Formula  Space group  Case  Theory  Remark  Result
zincblende zinc monoselenide  -  P_Zn, charge +1, no free-carrier scattering, 1e20 defects/cm³  PBEsol (partly with r2SCAN force constants) + T-matrix and Boltzmann transport  the same calculation in r2SCAN missed its lab check on dopants that give free carriers; the defect's scattering is probably a little low; from a small supercell, whose images affect the defect strongly  mean inverse phonon lifetime at 0.5 THz from defect-induced force-constant changes alone 1.3 ns⁻¹; mean inverse phonon lifetime at 1 THz from defect-induced force-constant changes alone 94 ns⁻¹; mean inverse phonon lifetime at 1.5 THz from defect-induced force-constant changes alone 100 ns⁻¹; mean inverse phonon lifetime at 2 THz from defect-induced force-constant changes alone 42 ns⁻¹; mean inverse phonon lifetime at 3 THz from defect-induced force-constant changes alone 18 ns⁻¹
wurtzite zinc monoxide  P6_3mc  As_i, charge +3, no free-carrier scattering, 1e20 defects/cm³  r2SCAN + T-matrix and Boltzmann transport  this method missed its lab check on dopants that give free carriers; the defect's scattering is probably a little low; the longest shear waves are probably too slow; its structure depends on the supercell's size  mean inverse phonon lifetime at 0.5 THz from defect-induced force-constant changes alone 0.17 ns⁻¹; mean inverse phonon lifetime at 1 THz from defect-induced force-constant changes alone 4.3 ns⁻¹
zinc-blende InP  F-43m  interstitial C, charge +2, no free-carrier scattering, 1e20 defects/cm³  HSE06 (partly with r2SCAN force constants) + T-matrix and Boltzmann transport  the same calculation in r2SCAN missed its lab check on dopants that give free carriers; the defect's scattering is probably a little low; from a small supercell, whose images affect the defect strongly  mean inverse phonon lifetime at 0.5 THz from defect-induced force-constant changes alone 0.29 ns⁻¹; mean inverse phonon lifetime at 1 THz from defect-induced force-constant changes alone 20 ns⁻¹; mean inverse phonon lifetime at 1.5 THz from defect-induced force-constant changes alone 100 ns⁻¹; mean inverse phonon lifetime at 2 THz from defect-induced force-constant changes alone 65 ns⁻¹; mean inverse phonon lifetime at 3 THz from defect-induced force-constant changes alone 70 ns⁻¹
4H-carborundum  -  As_i, 4H polytype, neutral, 1 unpaired electron, 1e20 defects/cm³  r2SCAN + T-matrix and Boltzmann transport  this method missed its lab check; leaves out scattering by the defect's spin or reorientation  mean inverse phonon lifetime at 2 THz from defect-induced force-constant changes alone 0.47 ns⁻¹; mean inverse phonon lifetime at 3 THz from defect-induced force-constant changes alone 2.5 ns⁻¹; mean inverse phonon lifetime at 4 THz from defect-induced force-constant changes alone 9.8 ns⁻¹; mean inverse phonon lifetime at 6 THz from defect-induced force-constant changes alone 150 ns⁻¹; mean inverse phonon lifetime at 8 THz from defect-induced force-constant changes alone 170 ns⁻¹; mean inverse phonon lifetime at 12 THz from defect-induced force-constant changes alone 110 ns⁻¹